Computed values

HCHO* dissociation to HCO* and H* on the Mo/N termination of β-Mo2N(001) was studied in rev-vdW-DF2 (remark: this method missed its lab check), where its activation barrier from the adsorbed reactant equals 0.40 eV and its energy of the transition state relative to the gas-phase reactant equals -1.92 eV. the F-transfer step from adsorbed SiHF2 to the W(110) surface, SiHF2* → SiHF* + F* was studied in RPBE//rev-vdW-DF2, where its activation barrier from the adsorbed reactant equals 0.30 eV. SiOCH(CH2N(CH3)2)(CH3)* + I* formation from SiIOCH(CH2N(CH3)2)(CH3)* on (111)-oriented, Ni/Si-terminated NiSi was studied in RPBE//rev-vdW-DF2, where its activation barrier from the adsorbed reactant equals 0.05 eV. SiF(a) → F(a) + Si(a) on the TaSi2(10-12) surface terminated by Si was studied in optB88-vdW//rev-vdW-DF2 (remark: the same calculation in rev-vdW-DF2 missed its lab check; the surface itself rearranges; the barrier may be too low, as DFT didn't follow the whole path; a much lower path may exist), where its activation barrier from the adsorbed reactant equals 1.12 eV. HfN(100), Hf/N-terminated: cyclo[CH2CH2CH2CH2CH2]* → cyclo[CH2CH2CH2CH2CH]* + H* was studied in rev-vdW-DF2 (remark: this method missed its lab check; the program warned about an electronic state), where its activation barrier from the adsorbed reactant equals 1.26 eV and its energy of the transition state relative to the gas-phase reactant equals 0.78 eV. N2H4* → 2 NH2* on O-precovered Mo(110) (10.7 O/nm²) (A = 1.12 nm²) was studied in RPBE//rev-vdW-DF2 (remark: the layer has a lower arrangement that the search missed), where its activation barrier from the adsorbed reactant equals 0.89 eV, its reverse activation barrier from the separately adsorbed products equals 3.10 eV and its energy of the transition state less that on the clean surface, both relative to the gas equals 0.59 eV. conversion of the ring species cyclo[CH2CH2CH2CH2CH2]* to cyclo[CH2CH2CH2CH2CH]* with release of H* onto Ni(111) was studied in optB88-vdW//rev-vdW-DF2 (remark: the same calculation in rev-vdW-DF2 missed its lab check), where its activation barrier from the adsorbed reactant equals 0.82 eV and its energy of the transition state relative to the gas-phase reactant equals 0.19 eV. Within r²SCAN+rVV10//rev-vdW-DF2, the H-transfer step from adsorbed CH3N(CH2)CH3 to the Pt(111) surface, CH3N(CH2)CH3* → CH3N(CH2)CH2* + H* (remark: the same calculation in rev-vdW-DF2 missed its lab check) is found to have an activation barrier from the adsorbed reactant of 0.77 eV. Within rev-vdW-DF2, the reaction CH3CCH* → CH3CC* + H* on Al/Ni-terminated NiAl(110) (remark: this method missed its lab check) is found to have an activation barrier from the adsorbed reactant of 1.33 eV and an energy of the transition state relative to the gas-phase reactant of -0.67 eV. Within optB88-vdW//rev-vdW-DF2, splitting of chemisorbed SiCl2F2 into adsorbed SiCl2F and a fluorine adatom on Si-terminated NiSi2(111) (remark: the same calculation in rev-vdW-DF2 missed its lab check; DFT didn't follow the whole path) is found to have an activation barrier from the adsorbed reactant of 0.90 eV and an energy of the transition state relative to the gas-phase reactant of 0.48 eV. SiBrCH3* → CH3* + SiBr* on Si-terminated tetragonal WSi2(112) was studied in optB88-vdW//rev-vdW-DF2 (remark: the same calculation in rev-vdW-DF2 missed its lab check; a much lower path may exist), where its activation barrier from the adsorbed reactant equals 1.44 eV. Within optB88-vdW//rev-vdW-DF2, CH3OH(ads) → CH2OH(ads) + H(ads) on Al-terminated θ-phase CuAl2(001) (remark: the same calculation in rev-vdW-DF2 missed its lab check) is found to have an activation barrier from the adsorbed reactant of 1.64 eV and an energy of the transition state relative to the gas-phase reactant of 0.82 eV. Within RPBE//rev-vdW-DF2, CH3N(C)CCHN(CH2)CH2* → CH2N(CH2)CHC* + CH3NC* on Ni-terminated δ-Ni2Si(100) (b < a < c) is found to have an activation barrier from the adsorbed reactant of 0.90 eV. the reaction HMe-amd* → Me-amd* + H* on Al/Rh-terminated RhAl(110) (HMe-amd: N,N'-dimethylacetamidine, Me-amd: N,N'-dimethylacetamidinate) was studied in RPBE//rev-vdW-DF2 (remark: the reactant is unbound in this method, so this means little), where its activation barrier from the adsorbed reactant equals 0.15 eV. the decomposition of chemisorbed or physisorbed IrCl2 to surface-bound IrCl and Cl on Al/Ir-terminated IrAl(110) was studied in RPBE//rev-vdW-DF2 (remark: only an estimate, as no saddle converged), where its activation barrier from the adsorbed reactant equals 0.17 eV. the H-transfer step from adsorbed CH2C(O)CCHCHC to the Rh(211) surface, CH2C(O)CCHCHC* → CHC(O)CCHCHC* + H* was studied in RPBE//rev-vdW-DF2, where its activation barrier from the adsorbed reactant equals 0.95 eV.